C7H5ClN2O (P21/c) by r2SCAN+rVV10 -> shortest H–N bond length 1.01 angstrom, shortest C–H bond length 1.08 angstrom, shortest C–N bond length 1.31 angstrom, dNN(C–C) 1.37 angstrom, shortest C–O bond length 1.37 angstrom, shortest C–Cl bond length 1.75 angstrom
PaCeSe₄ (P4/mmm) by DFT-HSE06 -> calculated band gap Eg 0.85 eV
C17H14CuN3S (P-1) by r2SCAN+rVV10 shifted to the HSE06 gap -> refractive index n for 589 nm light polarised at 53° to the c axis 1.86, real part of the refractive index at 589 nm with the electric field 19° off the b axis 2.05, refractive index n for 589 nm light polarised at 38° to the c axis 2.43
AuIr₂Y₅ (I4/mcm) by DFT-r2SCAN -> L* (CIELAB colour) 79, color coordinate a* 2, CIE 1976 b* coordinate 1, CIE 1976 a,b chroma 2
InY₇S₅ (Cmcm) by DFT-r2SCAN -> mean energy of the filled sulfur 3p states measured from the Fermi level -5.44 eV
Zn₁₁Mg₁₇Si (Cm) by DFT-r2SCAN -> ρ × λ (worst axis) 22.6 ×10⁻¹⁶ Ω m²
CuPaPO (P4/nmm) by DFT-r2SCAN -> ρ × λ (worst axis) 40.4 ×10⁻¹⁶ Ω m², transport spin polarization Pt 18 %
Li2CePuF8 (I-4) by r2SCAN+U -> shortest Li–F bond length 1.89 angstrom, shortest Pu–F bond length 2.36 angstrom, shortest Ce–F bond length 2.38 angstrom